DFT results

At the ωB97M-V/SMD//B3LYP-D4 level, the oxidation of the Si-Si bond in the Si(OH)₃-Si(SiH₃)₂GeH₃ cluster (a model for SiGe) by CH3C(O)OOH in aqueous medium (with 3 extra water molecules treated explicitly, 1 mol L⁻¹ etchant, oxidation via a multistep mechanism) (remark: this method missed its lab check) shows a Gibbs free energy of association of the separated reactants into the reactant complex at 25 °C of 10.8 kJ/mol, a Gibbs free energy difference ΔG at 25 °C of transition state 1 (Si-O formation accompanied by H transfer) with respect to the sum of the isolated reactants of 68.5 kJ/mol, a ΔG(INT1, adduct) at 25 °C relative to separated reactants of 59.3 kJ/mol, a free energy of intermediate 2 (an adduct) with respect to the isolated reactants at 25 °C of 41.1 kJ/mol, a Gibbs energy of the third transition state relative to the separated reactants (Si-O forming, Si-Si breaking, O-O breaking and H transfer, 25 °C) of 65.7 kJ/mol and a Gibbs free energy of the product complex relative to the separated reactants at 25 °C of -506.8 kJ/mol.